Computed values

With rVV10, we obtain for Br4 Sb4 Se3 Te1 [P3m1] a hole mass (harmonic mean over directions) of 0.577 m_e, a shear modulus (Hill average) of 13.56 GPa, a Young's modulus (Hill average) of 34.79 GPa, an elastic constant C11 of 57.81 GPa, an elastic constant C12 of 18.69 GPa and an elastic constant C13 of 16.33 GPa. Calculations on NbVO5 [P21/m] with r2SCAN+D3(BJ) yield a hole mass (harmonic mean over directions) of 2.131 m_e. With rVV10, we obtain for a two-dimensional structure of In6 S2 Se3 Te1 [Cm] (layer count 1) a hole mass (harmonic mean over directions) of 0.306 m_e. Calculations on Au4 In1 O8 Sb3 [R-3m] with DFT-PBEsol (remark: doubtful) yield a hole mass (harmonic mean over directions) of 1.331 m_e. Calculations on C2 Cs1 N5 [C2/c] with r2SCAN+SOC (remark: doubtful) yield a hole mass (harmonic mean over directions) of 5.653 m_e. Calculations on Ag1 Ga1 S4 Zn2 [I-42m] with DFT-PBEsol yield a hole mass (harmonic mean over directions) of 0.448 m_e, a shear modulus (Hill average) of 28.40 GPa, a Young's modulus (Hill average) of 75.79 GPa, an elastic constant C11 of 100.5 GPa and an elastic constant C12 of 65.09 GPa. Calculations on K1 Na2 P1 [Pmmn] with DFT-PBEsol (remark: doubtful: the gap is so narrow that the bands may be inverted) yield a hole mass (harmonic mean over directions) of 0.224 m_e. With mBJ, we obtain for Ag2 Al2 S1 Se3 [C2] (remark: doubtful) a hole mass (harmonic mean over directions) of 1.311 m_e. With WC, we obtain for thallium hexafluorogermanate [Fm-3m] a hole mass (harmonic mean over directions) of 1.226 m_e. With rVV10, we obtain for a two-dimensional structure of Bi1 In1 Te3 [P2<sub>1</sub>/m] (layer count 1) a hole mass (harmonic mean over directions) of 0.471 m_e. With vdW-DF3-opt1, we obtain for As2 Cs4 Zn1 [R-3m] a hole mass (harmonic mean over directions) of 1.190 m_e. With HSE06+D3(BJ), we obtain for Al5 Ga1 Te6 [Cm] a hole mass (harmonic mean over directions) of 0.293 m_e, a shear modulus (Hill average) of 20.01 GPa, a Young's modulus (Hill average) of 49.48 GPa, a highest zone-centre vibration of the computed cell of 457.5 cm⁻¹, an energy of mixing from GaTe and AlTe in the R-3m structure of -3.396 meV/atom and a Poisson's ratio (Hill average) of 0.236. With DFT-r2SCAN, we obtain for Ge1 O6 Pb2 Si1 [Fm-3m] a hole mass (harmonic mean over directions) of 0.519 m_e, a shear modulus (Hill average) of 125.1 GPa, a Young's modulus (Hill average) of 312.9 GPa, an energy of mixing from PbSiO3 and PbGeO3 in the Pm-3m structure of -7.562 meV/atom, a Poisson's ratio (Hill average) of 0.251 and a longitudinal speed of sound in a polycrystal of 6.319 km/s. With WC, we obtain for CdAl4Sb4S [R3m] a hole mass (harmonic mean over directions) of 0.195 m_e. With DFT-PBEsol, we obtain for Cd1 Mg3 Se9 Zn5 [P31m] a hole mass (harmonic mean over directions) of 0.278 m_e and an energy of mixing from MgCd2Se3 and MgZn2Se3 in the P3m1 structure of 1.344 meV/atom. Calculations on Cl5 Cs2 Nb1 Se1 [I4mm] with DFT-PBEsol yield a hole mass (harmonic mean over directions) of 1.405 m_e, a shear modulus (Hill average) of 5.83 GPa, a Young's modulus (Hill average) of 14.95 GPa, an elastic constant C11 of 21.81 GPa and an elastic constant C12 of 5.79 GPa. With BEEF-vdW, we obtain for S1 Sb1 Sc1 Se2 [Pm] a hole mass (harmonic mean over directions) of 0.822 m_e and an energy of mixing from ScSbSe3 and ScSbS3 in the P21/m structure of 5.958 meV/atom. Calculations on Ag4 S6 Se1 Te1 [P1] with DFT-PBEsol (remark: doubtful) yield a hole mass (harmonic mean over directions) of 1.264 m_e. With WC, we obtain for Ag6 As1 O6 P1 [R3] a hole mass (harmonic mean over directions) of 0.926 m_e and an energy of mixing from Ag3AsO3 and Ag3PO3 in the R3c structure of 7.980 meV/atom. With HSE06+D3(BJ), we obtain for a sheet of CrTe2I [C2/m] (2 layers) (remark: doubtful) a hole mass (harmonic mean over directions) of 1.400 m_e. With LAK, we obtain for Br1 Cl3 I2 Rb2 Te1 [Cm] a hole mass (harmonic mean over directions) of 1.162 m_e. Calculations on I1 Li2 O6 Y1 [R-3] with HISS (remark: doubtful) yield a hole mass (harmonic mean over directions) of 2.898 m_e. With TASK, we obtain for Cl2 Pt1 Te1 [P-1] (remark: doubtful) a hole mass (harmonic mean over directions) of 1.377 m_e. With WC, we obtain for As1 Au2 O8 P1 [P-4] a hole mass (harmonic mean over directions) of 3.032 m_e. Calculations on Al4 As2 Ga1 In1 P4 [Cm] with MVS yield a hole mass (harmonic mean over directions) of 0.354 m_e. With DFT (LDA), we obtain for C2 K1 Na1 [Pnma] a hole mass (harmonic mean over directions) of 1.862 m_e. With AK13, we obtain for Al3In2P3Sb2 [Imm2] a hole mass (harmonic mean over directions) of 0.350 m_e. With vdW-DF, we obtain for InGa2P2Sb [Cm] a hole mass (harmonic mean over directions) of 0.103 m_e. Calculations on As1 Ba2 P1 Zn1 [P2<sub>1</sub>/m] with DFT-PBEsol yield a hole mass (harmonic mean over directions) of 0.193 m_e, a shear modulus (Hill average) of 13.16 GPa, a Young's modulus (Hill average) of 34.53 GPa, a highest zone-centre vibration of the computed cell of 344.8 cm⁻¹, a Poisson's ratio (Hill average) of 0.312 and a longitudinal speed of sound in a polycrystal of 3.138 km/s. Calculations on O4 S3 Y4 [Amm2] with DFT-PBEsol yield a hole mass (harmonic mean over directions) of 0.873 m_e. With DFT-PBEsol, we obtain for Cs2 Pb1 Sn2 Te4 [C2/m] a hole mass (harmonic mean over directions) of 0.440 m_e. With MVS, we obtain for As1 B2 Ga4 N4 P1 [Cm] (remark: doubtful) a hole mass (harmonic mean over directions) of 0.332 m_e.